Within DFT-LDA, InAlO<sub>3</sub> [C2/m, #12] is found to have a volumetric mass density of 5.934 g/cm³, a mean NN distance of 1.911 Å, an a-axis lattice constant of 11.13 Å, a lattice parameter b of 3.027 Å, a unit-cell edge length c of 6.495 Å and a conventional-cell β of 103.9 degrees.

GaInAsSb [R3m] was studied in DFT (PBE), where its volumetric mass density equals 5.286 g/cm³, its mean NN distance equals 2.651 Å, its a-axis lattice constant equals 4.381 Å, its unit-cell edge length c equals 21.61 Å and its mean bond length between the In site and its 4 nearest neighbours equals 2.748 Å.